Calculated properties

Crystal, Symmetry, System, Theory, Remark, Result
Rb2HOCl, P21/m, -, PBEsol, -, electron band mass 0.42 m_e
Al4As3Bi, Amm2, -, PBEsol, without LO-TO splitting, ω_max(Γ) 361 1/cm
Au3NbSe3Te, R3m, -, PBEsol, doubtful, ε_s 10.2
K4GaBr5, I4, +2% biaxial strain in the (001) plane, PBEsol, without LO-TO splitting, ω_max(Γ) 129 1/cm
CaFH2Rb, P4/mmm, +1.6% uniaxial strain along [100], LDA, -, ΔE vs. the undeformed cell 0.939 meV/atom; longitudinal stress in uniaxial tension (+) or compression (−) 1.132 GPa
Br6Li2Mo, R-3, -, LDA, -, net magnetization 0.22 μB per atom
Mg2S4TeZn3, R3m, +0.75% biaxial strain in the (0001) plane, GW (G0W0@r2SCAN), -, calculated band gap E_g 1.75 eV
Ga2InN3, P3m1, -, SCAN0, -, calculated min. direct gap 2.611 eV
YRuIn5, P4/mmm, -, LDA+SOC, -, density of electronic states g(E) within roughly 0.2 eV on either side of the Fermi level 0.405 states/eV per atom
Ba2CaWO6 (barium calcium tungstate), C2/m, -, r2SCAN+rVV10, -, formation enthalpy -3.14 eV/atom
CaMoO6Pb2, C2/m, on the lattice of Ba2CaMoO6, HISS, -, calculated min. direct gap 3.296 eV
Ge7S5SeTe, R3m, -, MACE-MPA-0 (machine-learned potential), -, formation enthalpy -0.18 eV/atom